Calculated properties

triclinic Sb2SeTe2 (P1, No. 1), Va_Te^{0} (site 1 of 4), 30-atom cell | DFT-PBE | avg. 1NN radial relaxation around the defect (+ outward, − inward) -0.146 Å | maximum atomic displacement in the host lattice 0.536 Å